Q: What does r2SCAN+D3(BJ) give for hexagonal Sb2Te (sheared by +1.5% between the [11-20] and [1-100] axes)?
A: The DOS within ~0.2 eV of EF is 0.072 states/eV per atom, the strain energy is 0.656 meV atom⁻¹ and the shear stress τ is 0.439 GPa.

Q: What does DFT (PBEsol) give for monoclinic PtPd2Ni6 in C2/m, #12?
A: The DOS within ~0.2 eV of EF is 1.603 states/eV per atom, the spin polarisation in the vicinity of the Fermi level is -75.36 % and the maximum site-projected spin moment is 0.793 μ_B.

Q: What does DFT (PBEsol) give for CsCl-type VRu (ε_[111] = -1.2%, uniaxial)?
A: The DOS within ~0.2 eV of EF is 1.634 states/eV per atom, the average vF is 3.037 10⁵ m/s, the strain energy is 1.843 meV atom⁻¹ and the uniaxial stress (+ tensile, − compressive) is -3.670 GPa.

Task: estimate the TPSS result for rhombohedral BaBiSeS in R3m, #160.
Answer: DOS within ~0.2 eV of EF 0.467 states/eV per atom and average vF 4.056 10⁵ m/s

Q: What does r2SCAN+rVV10 give for hexagonal ScTiCu in P-62m, #189?
A: The DOS within ~0.2 eV of EF is 0.837 states/eV per atom, the spin polarisation in the vicinity of the Fermi level is 46.83 % and the maximum site-projected spin moment is 0.783 μ_B.

Q: What does EV93 give for rhombohedral Cu2NiSn in R3m, #160 (at 2.5 gigapascals)?
A: The DOS within ~0.2 eV of EF is 0.407 states/eV per atom.

Task: estimate the WC result for trigonal CaLaPd2As2 in P-3m1, #164.
Answer: DOS within ~0.2 eV of EF 0.320 states/eV per atom

Q: What does DFT (PBEsol) give for monoclinic Cu2Sn2P3Sb in C2, #5?
A: The DOS within ~0.2 eV of EF is 0.421 states/eV per atom.

Q: What does LAK give for orthorhombic Y3AgPd2Si2Ge in Amm2, #38 (ε_[100] = +2%, uniaxial)?
A: The DOS within ~0.2 eV of EF is 0.538 states/eV per atom.

Q: What does DFT (PBEsol) give for hexagonal MoCu5 in P-62m, #189 (lattice parameters set to MoPd5 values)?
A: The DOS within ~0.2 eV of EF is 0.664 states/eV per atom, the Voigt–Reuss–Hill shear modulus is 32.79 GPa, the Hill Young's modulus EH is 83.14 GPa, the elastic stiffness constant C11 is 98.96 GPa, the elastic stiffness constant C12 is 43.24 GPa and the elastic stiffness constant C13 is 29.08 GPa.

Q: What does BEEF-vdW give for Ca2NbO4 in I4/mmm?
A: The DOS within ~0.2 eV of EF is 0.427 states/eV per atom.

Task: estimate the DFT (PBEsol) result for Zr3W in Immm.
Answer: DOS within ~0.2 eV of EF 1.170 states/eV per atom and average vF 3.734 10⁵ m/s